First-principles data

CaSn2Se3 [P-3m1] | PBEsol | volume 26.4 Å3/atom
Fr2MnCl6 [Fm-3m] | HISS | conduction-band effective mass 1.20 m_0
ZrGa [P4/mmm] | r2SCAN | calculated density 7.154 g/cm^3 | mean nearest-neighbor separation 2.948 Å | a-axis length 3.046 Å | lattice parameter c 4.026 Å | mean distance d_avg of the 12 nearest atoms from the Ga site 2.981 Å
K2RbPS4 [I-42m] | PBEsol | lowest optical phonon frequency at Γ (imaginary shown as negative) 37.90 1/cm | average high-frequency dielectric constant 3.322 | long-wavelength index of refraction (isotropic average) 1.823 | birefringence (ne − no) -0.009
CoPtF6 [R-3], under biaxial strain of +1.6% in the (10-10) plane | PBEsol+U | calculated energy band gap 2.11 eV
MgTiO3 (magnesium titanate) [C2/m] | optB86b-vdW (remark: doubtful: it includes the strain energy of another functional's geometry) | heat of formation -3.14 eV per atom; vs experiment: MgTiO3 (geikielite, rhombohedral, R-3): formation enthalpy = -1573 kJ/mol, or -3.2601 eV/atom (298 K)
Sn5Si2C [P3m1], 4 GPa | HSE06 | calculated energy band gap 0.00 eV
FePbF6 [R-3], same cell size and shape as FeSnF6 | LDA+U | magnetic moment 0.53 Bohr magnetons per atom
RbCdP [P4/nmm] | PBEsol (remark: doubtful) | average high-frequency dielectric constant 9.522 | isotropic average of the lattice thermal conductivity tensor at 300 K 2.866 W/m·K | 300 K lattice thermal conductivity (LTC) transverse to the c axis 3.573 W/m·K | lattice contribution to the c-axis thermal conductivity at 300 K 1.451 W/m·K | lattice thermal conductivity (κxx + κyy + κzz)/3 at 300 K with one isotope per element 2.920 W/m·K | long-wavelength index of refraction (isotropic average) 3.086
LiBaScSb2 [I-4m2] | MACE-MPA-0 (machine-learned potential) | Voigt–Reuss–Hill shear modulus 13.65 GPa | aggregate Young's modulus Y (VRH) 35.12 GPa | elastic stiffness coefficient c11 49.63 GPa | elastic stiffness coefficient c12 15.20 GPa | elastic stiffness coefficient c13 19.24 GPa | elastic stiffness coefficient c33 40.65 GPa
TiHfSb [I4mm] | r2SCAN | bulk resistivity at room temperature 60.3 μΩ cm
AuF2 (gold difluoride) [Cmce], under uniaxial strain of +1% in the [001] direction | r2SCAN+D3(BJ) | electronic DOS in a window of about ±0.2 eV centered on the Fermi energy 0.447 states/eV per atom | total energy per atom referenced to zero strain 0.088 meV per atom | uniaxial tensile stress (negative in compression) 0.202 GPa
CaTiAu2Ge [I-4m2] | revTPSS | electronic DOS in a window of about ±0.2 eV centered on the Fermi energy 0.556 states/eV per atom
CdZnAl2In2O8 [Cm] | Hartree-Fock (remark: doubtful: this method may have relaxed the cell to another structure than the given one) | volume 12.0 Å3/atom
ordered Mg0.5Cd0.5Sc [P4/mmm] | LDA | heat of formation -0.20 eV per atom
Pb2ClF5 [I4mm] | SCAN0 | calculated energy band gap 4.28 eV
ordered HgSe0.8Te0.2 [R3m], under uniaxial strain of +1.2% in the [0001] direction | LDA | total energy per atom referenced to zero strain 0.668 meV per atom | uniaxial tensile stress (negative in compression) 0.608 GPa
Na2Rb2SSe [P4mm] | PET-OMat-S (machine-learned potential) (remark: without LO-TO splitting) | highest-frequency Γ mode without LO–TO splitting 242 1/cm
Ti3Se2S4 [C2/m], 1 GPa | r2SCAN+D3(BJ) | distance from Se to its farthest first-shell neighbor 2.542 Å | relative volume variation -2.788 %
MoN2F4 [P-1], under uniaxial strain of +0.8% in the [100] direction | HSE06 | calculated energy band gap 2.18 eV
MgZnRh2N2 [P4/mmm] | r2SCAN | volume 11.9 Å3/atom
CuYS2 [Pnma] | HSE06 | calculated energy band gap 1.94 eV
TaRe3 [P4/nmm] | optB86b-vdW | electronic DOS in a window of about ±0.2 eV centered on the Fermi energy 0.753 states/eV per atom
ordered Hf0.5Ti0.5N [Pmma] | PBEsol | electronic DOS in a window of about ±0.2 eV centered on the Fermi energy 0.327 states/eV per atom | Voigt–Reuss–Hill shear modulus 157.6 GPa | aggregate Young's modulus Y (VRH) 398.2 GPa | Poisson's ratio νH in the Hill approximation 0.263 | longitudinal sound speed in the polycrystalline material 6.971 km s⁻¹ | transverse wave speed cT in a polycrystalline solid 3.951 km s⁻¹
GaB4P4Sb [I-4] | PBEsol (remark: without LO-TO splitting) | highest-frequency Γ mode without LO–TO splitting 738 1/cm
Ga4AsP2Sb [I-4] | PBEsol | bulk modulus K 71 GPa
HfMnRu2 [P4/mmm] | PBEsol+DMFT | calculated energy band gap 0.00 eV
CaSnAs2 [I-42d] | AK13 | calculated minimum direct band gap 2.045 eV
Cu2Sb (dicopper antimonide) [P63/mmc] | r2SCAN | electronic DOS in a window of about ±0.2 eV centered on the Fermi energy 0.337 states/eV per atom | free-carrier plasma energy averaged over all directions 7.597 eV | intraband plasma frequency ωp (E ∥ ab) 7.515 eV | c-axis unscreened plasma energy 7.757 eV | product of resistivity and electron mean free path, averaged over directions 9.091 10⁻¹⁶ Ω m² | product of resistivity and electron mean free path in the ab plane 9.256 10⁻¹⁶ Ω m²
Ba2MgIn3 [Cm], under biaxial strain of -1.5% in the (001) plane | HSE06 | volume 32.4 Å3/atom
CdB2SiO6 [R-3] | PBEsol | heat of formation -2.30 eV per atom
InAlPSb [Pm] | r2SCAN (remark: doubtful) | harmonic average of the effective mass of holes over crystal directions 0.377 m_0